DFT results

Within DFT-r2SCAN, Ge2PdSr2 (space group C2/m) is found to have an a-axis lattice constant of 11.51 angstrom, a b-axis length of 4.460 angstrom and a cell length c of 11.25 angstrom.
Within DFT-r2SCAN, Se substituting for As in Cu3AsS4 (space group Pmn21) (1 in 4) is found to have an a-axis lattice constant of 7.407 angstrom, a b-axis length of 6.416 angstrom, a cell length c of 6.161 angstrom, a mean distance between the dopant and its 4 nearest neighbours of 2.431 angstrom and a ΔV/V (per-atom volumes) of 1.132 %.
Vanadium substituting for Mo in Al12Mo (space group Im-3) (1/4 substitution) was studied in DFT-r2SCAN, where its a-axis lattice constant equals 7.530 angstrom, its mean distance between the dopant and its 12 nearest neighbours equals 2.675 angstrom and its ΔV/V (per-atom volumes) equals -0.210 %.
C substituting for N (site 4 of 4) in AlGa3In2N6 (space group R3) (1/12 substitution) was studied in DFT-r2SCAN, where its a-axis lattice constant equals 5.752 angstrom, its cell length c equals 15.91 angstrom, its mean distance between the dopant and its 4 nearest neighbours equals 2.057 angstrom and its ΔV/V (per-atom volumes) equals 0.885 %.
Within DFT-r2SCAN, Ge substituting for Al in AlCuIrNb (space group F-43m) (1/8 substitution) is found to have an a-axis lattice constant of 6.165 angstrom, a mean distance between the dopant and its 8 nearest neighbours of 2.723 angstrom and a ΔV/V (per-atom volumes) of 0.213 %.
AlInNi2Pd2Ti2 (space group P-4m2) was studied in DFT-r2SCAN, where its a-axis lattice constant equals 4.288 angstrom and its cell length c equals 6.325 angstrom.
Within DFT-r2SCAN, a nanosheet of Fe2Ga2S5 is found to have an a-axis lattice constant of 3.519 angstrom and a thickness d from the bottommost to the topmost atom of 11.25 angstrom.
Ir11PdTa4 (space group P4/mmm) (intermediate pair configuration) was studied in DFT-r2SCAN, where its a-axis lattice constant equals 7.824 angstrom, its cell length c equals 7.756 angstrom and its closest separation of the Pd atom pair equals 3.878 angstrom.
Sc2HfZn6 (space group P6/mmm) was studied in DFT-r2SCAN, where its a-axis lattice constant equals 7.457 angstrom and its cell length c equals 3.147 angstrom.
Within DFT-r2SCAN, Ge3Ir4La2Ni (space group P-4m2) is found to have an a-axis lattice constant of 4.216 angstrom and a cell length c of 10.29 angstrom.
Mg3Se7Zn4 (space group R3m) was studied in DFT-r2SCAN, where its a-axis lattice constant equals 4.083 angstrom and its cell length c equals 70.38 angstrom.
Within DFT-r2SCAN, C substituting for N (site 1 of 8) in ZrTiN2 (space group P4mm) (6.25% C) is found to have an a-axis lattice constant of 3.148 angstrom, a cell length c of 17.73 angstrom, a mean distance between the dopant and its 6 nearest neighbours of 2.243 angstrom and a ΔV/V (per-atom volumes) of 0.494 %.
Within DFT-r2SCAN, Al6Ni5Pt (space group Pmmm) is found to have an a-axis lattice constant of 2.918 angstrom, a b-axis length of 5.776 angstrom and a cell length c of 8.690 angstrom.
Within DFT-r2SCAN, Sn substituting for In in AgIn2NaTe4 (space group I-42m) (1/10 substitution) is found to have an a-axis lattice constant of 6.463 angstrom, a cell length c of 13.89 angstrom and a ΔV/V (per-atom volumes) of 0.779 %.
Si substituting for Ga (14-fold site) in MgRu4FeGa2 (space group P4/mmm) (1 in 8) was studied in DFT-PBEsol (remark: not the ground state), where its a-axis lattice constant equals 4.199 angstrom, its cell length c equals 6.014 angstrom, its mean distance between the dopant and its 14 nearest neighbours equals 2.755 angstrom and its ΔV/V (per-atom volumes) equals -0.678 %.
Within DFT-r2SCAN, Hg substituting for In in Ca2InPd (space group P4/mmm) (1/8 substitution) (remark: doubtful: the k-mesh, or the interpolation on it, may be too coarse) is found to have an a-axis lattice constant of 3.575 angstrom, a cell length c of 7.732 angstrom and a mean distance between the dopant and its 14 nearest neighbours of 3.463 angstrom.